We ran DFT-LDA on monoclinic ordered Zr₀.₅Ti₀.₅Se₂ (P2/m) (+3% biaxial strain in the (100) plane, other dimensions held) (remark: doubtful) and found that its density of states within about 0.2 eV of the Fermi level is 0.191 states/eV per atom.

When trigonal SnMoS₂Se₂ (P3m1) is calculated with PBE+D3(BJ), the density of states within about 0.2 eV of the Fermi level is 0.243 states/eV per atom.

When tetragonal Nb₃V₂N₅ (I4/mmm) (-1.5% biaxial strain in the (001) plane, other dimensions held) is calculated with DFT (PBEsol), the density of states within about 0.2 eV of the Fermi level is 0.662 states/eV per atom, the spin polarisation near the Fermi level is 16.24 %, the largest spin moment on one atom is 0.651 μB, the energy relative to the unstrained cell is 11.85 meV/atom and the mean in-plane stress, positive in tension is -13.09 GPa.

We ran DFT-LDA on monoclinic TiNbMo₂N₄ (Cm) and found that its density of states within about 0.2 eV of the Fermi level is 0.450 states/eV per atom.

We ran DFT (PBEsol) on rhombohedral Ga₂Al₂PSb₃ (R3m) and found that its density of states within about 0.2 eV of the Fermi level is 0.044 states/eV per atom.

We ran DFT (PBEsol) on tetragonal Nb₂CrFe (P4/mmm) and found that its density of states within about 0.2 eV of the Fermi level is 0.681 states/eV per atom, its mean Fermi velocity is 2.894 10⁵ m/s and its spin polarisation near the Fermi level is 15.78 %.

When delta′-Ti₂N (-1% biaxial strain in the (100) plane) is calculated with DFT-LDA, the density of states within about 0.2 eV of the Fermi level is 0.439 states/eV per atom.

We ran DFT (PBEsol) on MoCrSi2 (P21) and found that its density of states within about 0.2 eV of the Fermi level is 0.896 states/eV per atom and its spin polarisation near the Fermi level is 4.78 %.

When hexagonal MoC (P6₃/mmc) is calculated with DFT (r2SCAN), the density of states within about 0.2 eV of the Fermi level is 0.368 states/eV per atom and the mean Fermi velocity is 3.775 10⁵ m/s.

When tetragonal AgCuAl₆ (P4/mmm) is calculated with WC, the density of states within about 0.2 eV of the Fermi level is 0.357 states/eV per atom.

We ran DFT-LDA on Ta3V (P2/m) (+1.6% biaxial strain in the (001) plane) and found that its density of states within about 0.2 eV of the Fermi level is 1.487 states/eV per atom.

We ran WC on tetragonal TiNbO₄ (I4̄m2) and found that its density of states within about 0.2 eV of the Fermi level is 0.636 states/eV per atom, its spin polarisation near the Fermi level is 44.55 % and its largest spin moment on one atom is 0.338 μB.